First-principles data

When KSrVSe4 (space group P21/m) is calculated with r2SCAN+rVV10, the field gradient Vzz (K) is 0.39 ×10²¹ V/m², the field gradient's asymmetry (K) is 0.18, the quadrupole coupling size (K) is 0.575 MHz, the highest NQR line (K) is 0.289 MHz, the field gradient Vzz (Sr) is 3.57 ×10²¹ V/m² and the field gradient's asymmetry (Sr) is 0.71.